Calculated properties

r²SCAN run on interstitially incorporated Sb in amorphous Si3N4, energetically preferred site of each cell, arithmetic mean over cells (remark: not checked against measurements; a learned potential made the glass; the guest binds to a flaw of the glass in some cells; charge or spin leaves the guest in some cells) finished: (-/0) thermodynamic transition level above the valence band edge = 1.82 eV
r²SCAN run on the (10-16)[1-210] symmetric tilt grain boundary in hcp Ti (remark: r2SCAN puts another bulk phase lower) finished: radius of the largest sphere that contains no nucleus = 2.06 Å
r²SCAN on HSE06 geometries run on monoclinic ZrO2 (No. 14), Cl_O–F_O, charge -1, spin 1/2, on the O site with 3 Zr at a mean 2.09 Å and the O site with 3 Zr at a mean 2.09 Å, about C1 symmetry, nucleus: Zr with 5 O at 2.11 to 2.27 Å, 1 F at 2.35 Å and 1 Cl at 2.41 Å, 4.52 Å from the atom with the most spin (remark: hardly checked against measurements for such a metal; this charge is never the stable one; the orbital term is left out, and may be large; the isotropic part lacks core polarization; in a test radical the isotropic part was over 25% off the all-electron value) finished: Zr-91 spin-dipolar hyperfine constant A_dip (A∥ = A_iso + 2A_dip) = 0.49 MHz
RPBE on rescaled r²SCAN geometries run on ScAl (Pm-3m), free-standing 4.06 nm thick (110) film, 17 atomic layers, 300 K, current along [1-10] (remark: not checked against measurements) finished: ballistic conductance per width G/W at -0.2 eV relative to the Fermi level = 19.8 G₀/nm, ballistic conductance per width G/W at -0.1 eV relative to the Fermi level = 18.8 G₀/nm, ballistic conductance per width G/W at +0.1 eV relative to the Fermi level = 19.6 G₀/nm, ballistic conductance per width G/W at +0.2 eV relative to the Fermi level = 22.1 G₀/nm
optB88-vdW//rev-vdW-DF2 run on I adatom on the Si-terminated (011) facet of RhSi in the MnP structure type, with lattice parameters b < a < c and 8.8 Cl atoms per nm² preadsorbed, 1.58 nm² surface supercell (remark: the same calculation in rev-vdW-DF2 missed its lab check on clean surfaces) finished: adsorbate binding energy (negative = attractive) = -2.03 eV, change in adsorption energy relative to the clean surface (positive = weaker binding) = 0.51 eV
HSE run on ZrHfO4 (No. 7), W_Hf, polar orthorhombic phase, Hf and Zr in alternate (001) planes, charge -2, spin 1, about C1 symmetry, nucleus: Zr with 7 O at 2.06 to 2.33 Å and 1 W at 2.87 Å, 2.87 Å from the atom with the most spin (remark: this charge is never the stable one) finished: net spin within the atom's Voronoi cell = -0.099 electrons, N_s↑ − N_s↓ in the atom's PAW sphere = -0.011 electrons, atomic p spin population ρ_p (PAW sphere) = -0.001 electrons, d-orbital spin population in the atom's PAW sphere = -0.070 electrons
LAK on r²SCAN geometries run on amorphous InZnO_x (In/Zn = 1/3), O atom (bonded to 4 In; 2.74 Å from the defect) at an O vacancy (charge +2; the missing O was bonded to 2 In and 2 Zn; nearest metals Zn at 2.1 Å, Zn at 2.5 Å, In at 2.5 Å, Zn at 2.9 Å and In at 2.9 Å) (remark: such values missed their lab check; a learned potential made the glass; includes a lasting rearrangement of the glass) finished: electric quadrupole coupling constant C_Q of the O-17 nucleus = 2.00 MHz
HSE06//r²SCAN+rVV10 run on clean p(2×2)-reconstructed Ge(100) surface with asymmetric (buckled) dimers after uptake of 7.8 I atoms/nm², surface unit cell of 1.28 nm² (remark: a rebuilt layer, which a real surface needn't reach; r2SCAN+rVV10 missed its lab check on level shifts) finished: E_HOMO of the slab's top half (vs. vacuum level) = -5.95 eV, LUMO level of the upper half of the slab relative to vacuum = -4.72 eV
r²SCAN run on (011) TiSi2 surface (No. 63), C49 structure, axes a < c < b, 15.5 Å slab, relaxed in the 1×1 cell, a corrugated cut whose sides interlock by 0.40 Å, with Si outermost on both sides, for the Si atom 1.03 Å below the outermost atom finished: vertical shift from the bulk lattice site (positive towards the vacuum) = 0.03 Å, lateral displacement relative to the bulk-terminated position = 0.09 Å, Bader charge = -0.41 e, closest Si–Si separation = 2.436 Å
HISS run on Si on Hf's site near the interface of amorphous HfO2 on amorphous SiO2, 0.3 Å into the amorphous HfO2 from interface 2, at a site bonded to 7 O (remark: one site in one model; not converged with the cell's size; the same calculation in HSE06 missed its lab check) finished: spacing of the (q/q−1) and (q+1/q) charge transition levels, U_eff = ε(q/q−1) − ε(q+1/q), at q = 0 = 5.14 eV, spacing of the (q/q−1) and (q+1/q) charge transition levels, U_eff = ε(q/q−1) − ε(q+1/q), at q = -1 = -0.75 eV
transition-state theory on r²SCAN+rVV10 run on otherwise H-passivated Si(001)-2×1 surface with rebonded SB steps, reaction SiH3Cl(g) → SiH2Cl* + H* (dissociative adsorption) at the two atoms of the upper terrace's last dimer (bare Si and bare Si), surface cell area 4.73 nm² (remark: this method missed its lab check on barriers) finished: log₁₀ of the first-order rate constant for reaction from the adsorbed state, in s⁻¹, at 800 °C = 9.7
DD-PBE0 on HSE06 geometries run on BN (No. 216), Ti_B, charge -1, spin 1, about Td symmetry, nucleus: N with 4 B at 1.56 to 1.59 Å, 3.0 Å from the atom with the most spin, mean of 12 alike (remark: the sign means little, as η is near 1) finished: ¹⁴N NQCC = 0.22 MHz
HSE06 on r²SCAN+rVV10 geometries run on orthorhombic antipolar Hf0.5Zr0.5O2 (space group No. 61, Pbca) containing gallium on 9.38% and vanadium on 9.38% of its cation sites, fully relaxed, single Hf13Zr13Ga3V3O64 SQS (remark: not checked against measurements) finished: highest occupied state relative to that of the ferroelectric Pca2_1 phase (anion alignment) = 0.10 eV, ΔE_C relative to the polar Pca21 phase (aligned at the anions) = -0.03 eV
r²SCAN+rVV10 run on α-cristobalite SiO2(101) with 4.9 single silanols per nm², band of the O-H stretch of weakly hydrogen-bonded OH bonded to Si (the 3rd highest in wavenumber of 3 such; one mode per cell) at the reacting site after the step Hf-O-H* + ZrCl4 → Hf-O-ZrCl3* + HCl (earlier: HfCl4 binds at O-H and loses Cl as HCl, then H2O replaces the grafted group's Cl with OH, releasing HCl (three times)), 1.6 nm² cell (remark: such values missed their lab check in r2SCAN+rVV10; the product may have lower forms) finished: harmonic frequency = 3634 cm^-1, ω_harm (D in place of H) = 2646 cm^-1
r²SCAN run on 4H-SiC, Al_Si–B_C, 4H polytype, charge +4, C3v symmetry, local vibrational mode: the 2nd highest of 2, mostly of atoms other than the defect's B, in a phonon gap finished: fractional contribution to the mode kinetic energy from a Si neighbour 2.27 Å away from the B of the defect = 0.03, greater of the fractional contributions to the mode kinetic energy from the 2 Si neighbours 2.28 Å away from the B of the defect = 0.03, squared amplitude of the normalised mass-weighted eigenvector on a Si atom 2.28 Å from the defect B, smaller of 2 such values = 0.02
LAK on r²SCAN geometries run on amorphous multicomponent oxide with In, Ga and Zn cations in a mole ratio of 4:1:1, O atom (bonded to 4 In at 2.06 to 2.23 Å), no defects, quench #6 (remark: such values missed their lab check; a learned potential made the glass) finished: electric quadrupole coupling constant C_Q of the O-17 nucleus = 2.13 MHz